DFT results

When monoclinic C14H15N3 in No. 9 is calculated with r2SCAN+rVV10, the average QTAIM atomic volume of C is 10.3 Å3, the average QTAIM atomic volume of H is 6.2 Å3 and the average QTAIM atomic volume of N is 13.4 Å3.
When perovskite strontium niobium oxynitride is calculated with r2SCAN with spin–orbit coupling, the valence-band spin splitting is 0.00 meV, the VB spin-splitting coefficient α is 0.00 eV Å, the spin splitting ΔCB is 0.00 meV and the SOC-induced spin-splitting parameter α (conduction band) is 0.00 eV Å.